Formula; Case; Theory; Remark; Result
α-cristobalite SiO2(101) with a single-silanol density of 4.9 nm⁻²; band of the Ta-O stretch of OH bonded to Hf and Ta (one mode per cell) at the reacting site after the step Ta-O-H* + HfCl4 → Ta-O-HfCl3* + HCl (earlier: TaCl5 binds at O-H and loses Cl as HCl, then H2O replaces the grafted group's Cl with OH, releasing HCl (four times)), cell area 1.6 nm²; rev-vdW-DF2; the product may have lower forms; mean length of the stretching bonds 2.095 Å
Ge(100)-(2×1) with 0.5 ML SH and 0.5 ML H (one of each on every dimer, SH all on one side of the row); band of the symmetric Si-C stretch of CH3 bonded to Si (one mode per cell) at the reacting site after the step S-H* + SiMe3(NMe2) → S-SiMe3* + HNMe2, cell area 1.3 nm²; rev-vdW-DF2; the product may have lower forms; mean length of the stretching bonds 1.877 Å
bare TiN(100); band of the antisymmetric C-H stretch of CH3 bonded to Si (4 modes per cell) at the reacting site after the step SiMe3Cl → SiMe3* + Cl*, 1.2 nm² cell; rev-vdW-DF2; the product may have lower forms; mean length of the stretching bonds 1.104 Å
β-Si3N4(0001) functionalized with NH2 at 6.0/nm² and NH at 6.0/nm²; band of the N-H stretch of weakly hydrogen-bonded NH bonded to two Si (one mode per cell) at the reacting site after the step N-H* + HfCl4 → N-HfCl3* + HCl, cell area 1.5 nm²; r2SCAN+rVV10; the product may have lower forms; "mean length of the stretching bonds 1.014 Å; Cartesian force constant between the bond's two atoms (along the bond) 40.6 eV/Å²; hydrogen-bond length from H to N 2.38 Å"
AlN(10-10) slab with a single H adsorbed on every top-layer N and a single NH2 on every top-layer Al; "band of the Si-N stretch of NH bonded to Al and Si (mixed with the skeletal bend at Si bonded to three C and N; one mode per cell) at the reacting site after the step N-H* + SiMe3(NMe2) → N-SiMe3* + HNMe2, cell area 0.9 nm²"; PBEsol; the product may have lower forms; mean length of the stretching bonds 1.746 Å
Rh(111) (clean); band of the antisymmetric Ti-Cl stretch of Cl bonded to Rh and Ti (one mode per cell) at the reacting site after the step TiCl4 → TiCl3* + Cl*, cell area 1.0 nm²; PBEsol; the product may have lower forms; mean length of the stretching bonds 2.301 Å
a-InGaZnO4 terminated by OH at an areal density of 6.9 nm⁻²; "band of the In-O stretch of O bonded to Ga, In and Sn (mixed with the Sn-O stretch of O bonded to Ga, In and Sn; one mode per cell) at the reacting site before the step O-SnMe3* + H2O → O-SnMe2(OH)* + CH4 (earlier: SnMe4 binds at O-H and loses Me as CH4), cell area 1.2 nm²"; r2SCAN+rVV10; one small patch, and a learned potential made the glass; "mean length of the stretching bonds 2.152 Å; Cartesian force constant between the bond's two atoms (along the bond) 5.5 eV/Å²; share of the named motion in the band 30 %"
Mo(110) (clean); "band of the antisymmetric Mo-N stretch of NH bonded to two Mo and N (mixed with the skeletal bend at NH bonded to two Mo and N; Mo-N stretch of NH2 bonded to Mo and N; one mode per cell) at the reacting site after the step N2H4 → NHNH2* + H* (N2H4 dissociates at a bond to H), cell area 1.1 nm²"; r2SCAN+rVV10; the product may have lower forms; "mean length of the stretching bonds 2.199 Å; Cartesian force constant between the bond's two atoms (along the bond) 6.0 eV/Å²; share of the named motion in the band 39 %"
a-HfO2 terminated by OH at an areal density of 6.7 nm⁻²; "band of the symmetric Mo-O stretch of O bonded to Hf and Mo (mixed with the bend of OH bonded to two Hf; 2 modes per cell) at the reacting site after the step O-H* + MoO2Cl2 → O-MoO2Cl* + HCl, cell area 1.2 nm²"; PBEsol; "one small patch, and a learned potential made the glass; the product may have lower forms"; mean length of the stretching bonds 1.788 Å
dimerized Si(100) slab (2×1 reconstruction, one terminal H per dimer atom); "band of the symmetric B-Cl stretch of Cl bonded to B (mixed with the Si-B stretch of B bonded to two Cl and Si; the higher in wavenumber of 2 such; one mode per cell) at the reacting site after the step Si-H* + BCl3 → Si-BCl2* + HCl, cell area 1.2 nm²"; rev-vdW-DF2; the product may have lower forms; mean length of the stretching bonds 1.758 Å
Ir(111) (clean); band of the symmetric Mo-O stretch of O bonded to Ir and Mo (one mode per cell) at the reacting site after the step MoO2Cl2 → MoO2Cl* + Cl*, cell area 1.0 nm²; rev-vdW-DF2; the product may have lower forms; mean length of the stretching bonds 1.779 Å
bare Ru(0001); "band of the C-H stretch of CH bonded to two C and Ru (the higher in wavenumber of 2 such; 5 modes per cell) at the reacting site after the step RuCp2 → Ru(C5H5)* + C5H5*, 1.0 nm² cell"; PBEsol; the product may have lower forms; mean length of the stretching bonds 1.090 Å